Calculated properties

When a surface Hf atom (bonded to 4 O and 2 F, and to O of the adsorbate; 1.0 Å below the adsorbate-free surface's top heavy atom) beside intact adsorbed H2O on fluorinated monoclinic HfO2(001), with 7.6 bridging F per nm² (coverage 0.95 per nm²) is calculated with r2SCAN ΔSCF on r2SCAN+rVV10 geometries (remark: its lab check passed, but had no case like this; one of several forms of this termination; the surface is metastable, as it has a lower form; its calibration, in a metal, may not carry over; less sure for a transition metal in a compound), the core-level Hf 4f7/2 binding energy (from the vacuum level of the adsorbate-free surface, calibrated to one measured line) is 22.76 eV.